Computed values

r2SCAN+D3(BJ) predicts that Mg3LiHg2 (P4/mmm) has a density of states within about 0.2 eV of the Fermi level of 0.239 states/eV per atom.

DD-RSH-CAM gives C8H5BrN4 (P-1) (under 3 GPa) a calculated band gap of 4.60 eV.

r²SCAN predicts that Mo4AuGeC2 (P-6m2) (uniaxial strain ε = -1.6% along [11-20]) has a lattice constant c of 12.96 Å, a density of 10.38 g/cm³, a mean distance to the nearest neighbour of 2.268 Å, a shortest distance from Au to its first shell of neighbours of 2.906 Å, a longest distance from Au to its first shell of neighbours of 3.122 Å and a mean transverse strain of 0.520 %.

r²SCAN predicts that Zr2CoNi3Ge3 (Amm2) ((001) in-plane biaxial strain of +1%) has a density of states within about 0.2 eV of the Fermi level of 0.650 states/eV per atom, an energy relative to the unstrained cell of 3.040 meV/atom and a mean in-plane stress, positive in tension of 3.311 GPa.

DFT-LDA gives CoAu5 (P4/mmm) ((001) in-plane biaxial strain of +1.5%) (remark: doubtful) a magnetocrystalline anisotropy (positive for an easy axis) of 0.071 meV/atom and a magnetocrystalline anisotropy per volume (positive for an easy axis) of 0.716 MJ/m³.

r²SCAN predicts that In2Ga2SeTe3 (R3m) (-3.6% biaxial strain in the (0001) plane) (remark: doubtful) has a density of states within about 0.2 eV of the Fermi level of 0.331 states/eV per atom and an energy relative to the unstrained cell of 17.92 meV/atom.

GGA-PBEsol gives L10 NiFe (P4/mmm) (+1.5% uniaxial strain along [110]) a mean transverse strain of -0.544 %.

LDA+U predicts that GdI3O9 (P2_1/c) has a net moment of 0.54 μB per atom.

Experimentally, CuTe (orthorhombic, Pmmn) has a density of 7.09 g/cm³ (298 K). rVV10 gives CuTe (P4/nmm) a density of 6.693 g/cm³, a mean distance to the nearest neighbour of 2.640 Å, a lattice constant a of 3.890 Å, a lattice constant c of 6.270 Å and a mean distance from the Cu site to its 8 nearest neighbours of 2.695 Å.

DFT-LDA predicts that L12 Mn3Ge (Pm-3m) has an energy of formation of 0.02 eV per atom.

r²SCAN predicts that Ti3MoSi4 (Pm) has a volume of 14.5 Å³ per atom.

PET-OMat-S (machine-learned potential) gives LiTmNiSn (F-43m) a lowest optical phonon at the zone centre (negative if imaginary) of 143.9 cm⁻¹.